crystal; space group; case; experimental value; method; remark; result
Li2Y; Fd-3m; neutral O interstitial, 24-atom cell, Y-rich; -; r2SCAN; doubtful: it includes the strain energy of another functional's geometry; formation enthalpy -5.97 eV
chalcopyrite CuInSe2; I-42d, no. 122; -; band gap 1.04 eV (chalcopyrite, 300 K); HSE06; -; calculated lowest direct band-gap energy E_dir 0.750 eV